Within DFT-r2SCAN, an N vacancy near the interface of a Si₃N₄ layer on the polar faces of Al₀.₂₅Ga₀.₇₅N (0.8 Å into the Al0.25Ga0.75N from interface 2, the N face, (000-1), of Al0.25Ga0.75N against Si3N4, total charge +2, reaction: H in the N vacancy → the vacancy + H on a nearby anion) (remark: one path at one site in one model; only H's modes are counted; not checked against measurements) is found to have a zero-point correction to the forward barrier (with hydrogen) of -0.055 eV, a zero-point correction to the forward barrier (with deuterium) of -0.039 eV, a zero-point correction to the reverse barrier (with hydrogen) of -0.179 eV, a zero-point correction to the reverse barrier (with deuterium) of -0.127 eV, a zero-point correction to the reaction energy (with hydrogen) of 0.124 eV and a zero-point correction to the reaction energy (with deuterium) of 0.088 eV.